1. otherwise hydrogen-covered silicon (001)-(2×1) surface, reaction Si3H8(g) → Si2H5* + SiH3* (dissociative adsorption) at the two atoms of one dimer (bare Si and bare Si), 2.36 nm² cell: RPBE//r²SCAN+rVV10 (remark: r2SCAN+rVV10 missed its lab check on barriers; a lower path may exist) E$_a$ from the adsorbed state 0.48 eV, E$_{TS}$ relative to separated reactants 0.67 eV, reverse activation barrier E$_a$(rev) 2.40 eV, overall barrier height, largest energy difference between any state and a later, higher one 0.67 eV
2. α-cristobalite SiO2(101) with 4.9 single silanols per nm², etch step (*O)3SiBr + HF(g) → (*O)2SiBrF + *OH (HF breaking the Si-O back bond), 1.63 nm² cell: rev-vdW-DF2//r²SCAN+rVV10 (remark: r2SCAN+rVV10 missed its lab check on barriers) E$_a$ (from the adsorbed state) 1.50 eV, TS energy relative to isolated reactants 0.93 eV, backward barrier 0.19 eV, ΔE‡_overall (maximum of E$_j$ − E$_i$ with state j after state i) 1.50 eV